wurtzite AlN (space group P6_3mc, no. 186), cadmium incorporated on the aluminum sublattice, charge +1, spin 1, about C1 symmetry, nucleus: Al with 4 N at 1.88 to 1.90 Å, 1.9 Å from the atom with the most spin, mean of 2 alike
functional: PBEsol on HSE06 geometries
quadrupole coupling constant C_Q(²⁷Al): 3.86 MHz
Voronoi spin population of the atom: 0.002 electrons

alpha-Al2O3 (space group R-3c, no. 167), interstitial rhodium atom, charge +1, spin 1, about S6 symmetry, nucleus: Al with 6 O at 1.83 to 1.98 Å, 3.7 Å from the atom with the most spin, mean of 6 alike
functional: DD-PBE0 on HSE06 geometries
quadrupole coupling constant C_Q(²⁷Al): -3.79 MHz
Voronoi spin population of the atom: 0.003 electrons